{"compound": "rock-salt TaC", "space_group": "Fm-3m", "method": "r2SCAN", "energy given off on taking up solid Ni [eV per Ni atom]": 0.18, "mass that the first step takes up as Ni [%]": 15.2}
{"compound": "monoclinic Sc₅O₂", "space_group": "C2/c, #15", "method": "r2SCAN", "remark": "the crystal is unstable", "energy given off on taking up solid Ni [eV per Ni atom]": 1.30}